Calculated properties

r²SCAN+rVV10 predicts that the reaction O-Sb(OEt)2* + Sb(SiMe3)3 → O-Sb(OEt)(Sb(SiMe3)2)* + SiMe3(OEt) (ligand swap with a co-reactant; following O-H* + Sb(OEt)3 → O-Sb(OEt)2* + EtOH; the grafted Sb is bonded to one O of the surface) on SiO2(101) surface (α-cristobalite) bearing 4.9 OH/nm² as single silanols (periodic surface cell, 1.63 nm²) (remark: not checked against measurements) has an adsorption energy before reaction (negative if bound) of -0.89 eV, a reaction energy (from the separated reactants to the separated products) of -0.74 eV, a reaction energy (from the separated reactants to the separated products, at the best site found) of -1.07 eV and a reaction energy (from the separated reactants to the adsorbed products, before desorption) of -0.59 eV.